Computed values

- Ba2Pd4AgIn3 in P-4m2: r2SCAN average QTAIM atomic volume of Ba 26.8 Å^3, average QTAIM atomic volume of Pd 24.9 Å^3, average QTAIM atomic volume of Ag 22.7 Å^3, average QTAIM atomic volume of In 22.6 Å^3